Computed values

Ru single atom on pristine 1H-phase WSe2 monolayer, free-standing by RPBE on r²SCAN+rVV10 geometries (remark: the same calculation in r2SCAN+rVV10 missed its lab check) => depth of the deepest binding site below the free-atom energy (positive if bound) 1.60 eV, ΔETS for atom permeation, referenced to the gas-phase atom 0.03 eV
single Sb atom on a freestanding h-BN sheet, one layer thick, with one B atom removed by r²SCAN+rVV10 (remark: this method missed its lab check) => depth of the deepest binding site below the free-atom energy (positive if bound) 8.17 eV, adsorption energy at the most stable site relative to bulk Sb, negative if more stable than the bulk -5.38 eV, energy of the lowest-energy site referenced to the adatom on the pristine sheet -8.01 eV
Ru on free-standing pristine 1L 1H-MoS2 under +4% biaxial strain (tensile) by r²SCAN+rVV10 (remark: this method missed its lab check) => depth of the deepest binding site below the free-atom energy (positive if bound) 3.20 eV, ΔETS for atom permeation, referenced to the gas-phase atom -1.93 eV, adsorption energy at the most stable site relative to bulk Ru, negative if more stable than the bulk 3.47 eV, saddle-point energy for Ru permeation through the sheet, relative to bulk Ru 4.74 eV
single Ni atom on free-standing monolayer 1H-MoS2 with a single Mo vacancy by rev-vdW-DF2 on r²SCAN+rVV10 geometries (remark: the same calculation in r2SCAN+rVV10 missed its lab check) => depth of the deepest binding site below the free-atom energy (positive if bound) 7.44 eV, ΔETS for atom permeation, referenced to the gas-phase atom -7.31 eV, energy of the lowest-energy site referenced to the adatom on the pristine sheet -4.01 eV, ΔETS for passing through the sheet (ref. adatom on pristine sheet) -3.89 eV
one Sc atom on free-standing pristine monolayer 1T-ZrS2 by r²SCAN+rVV10 (remark: this method missed its lab check; may not be converged) => depth of the deepest binding site below the free-atom energy (positive if bound) 4.83 eV, ΔETS for atom permeation, referenced to the gas-phase atom -1.88 eV, adsorption energy at the most stable site relative to bulk Sc, negative if more stable than the bulk -0.63 eV, saddle-point energy for Sc permeation through the sheet, relative to bulk Sc 2.31 eV
single Sr adatom on free-standing monolayer h-BN containing a B monovacancy with its 3 edge atoms substituted by O by rev-vdW-DF2 on r²SCAN+rVV10 geometries (remark: the same calculation in r2SCAN+rVV10 missed its lab check) => depth of the deepest binding site below the free-atom energy (positive if bound) 0.62 eV, ΔETS for atom permeation, referenced to the gas-phase atom 3.27 eV, energy of the lowest-energy site referenced to the adatom on the pristine sheet -0.40 eV, ΔETS for passing through the sheet (ref. adatom on pristine sheet) 3.49 eV
free-standing h-BN monolayer with one B vacancy and one Pd adatom, at 4% biaxial tensile strain by RPBE on r²SCAN+rVV10 geometries (remark: the same calculation in r2SCAN+rVV10 missed its lab check) => depth of the deepest binding site below the free-atom energy (positive if bound) 4.98 eV, ΔETS for atom permeation, referenced to the gas-phase atom -3.82 eV, energy of the lowest-energy site referenced to the adatom on the pristine sheet -4.30 eV, ΔETS for passing through the sheet (ref. adatom on pristine sheet) -3.15 eV
single K atom on suspended single-layer 1T-SnS2 with one V_S in the top face by r²SCAN+rVV10 (remark: this method missed its lab check) => depth of the deepest binding site below the free-atom energy (positive if bound) 3.11 eV, ΔETS for atom permeation, referenced to the gas-phase atom -0.59 eV, adsorption energy at the most stable site relative to bulk K, negative if more stable than the bulk -2.19 eV, saddle-point energy for K permeation through the sheet, relative to bulk K 0.33 eV, energy of the lowest-energy site referenced to the adatom on the pristine sheet -0.37 eV, ΔETS for passing through the sheet (ref. adatom on pristine sheet) 2.16 eV